formula  space group  system  functional  remark  result
LiSr2RuO6 (100)  I4/m  5.4 Å thin film  PBEsol  -  ionization potential 5.5 eV
CaAu2Al  Pnma  Al-site In, 1/8 substitution  LDA  doubtful: it includes the strain energy of another functional's geometry  substitution energy 0.7 eV
Pu2Ni2In  P4/mbm  neutral Pu antisite on the In site, supercell of 30 atoms  LDA  not the ground state  density of states within about 0.4 eV of the Fermi level 2.873 states/eV per atom; spin polarisation near the Fermi level 78.14 %; net spin moment of the cell 67.29 μB; largest spin moment on one atom 4.893 μB
Ti3Co2Pd2As4  Pm  Pd-site Au (10-fold site), 1/6 substitution  r2SCAN+SOC  doubtful: it includes the strain energy of another functional's geometry  substitution energy 0.9 eV
YSc3In2N6  P-3m1  neutral Sc-on-In antisite, 36-atom cell, from the pure elements  SCAN+rVV10  doubtful: it includes the strain energy of another functional's geometry  formation energy -4.5 eV
InAlP2  Pmm2  neutral O interstitial, supercell of 24 atoms  r²SCAN  -  largest shift of a host atom 0.423 Å
YCo2Ge2 (100)  I4/mmm  7.8 Å thin film  vdW-DF3-opt1  -  work function 4.5 eV
Au4Ag3 (110)  Immm  11.7 Å thin film  r2SCAN+SOC  -  density of states within about 0.2 eV of the Fermi level 0.289 states/eV per atom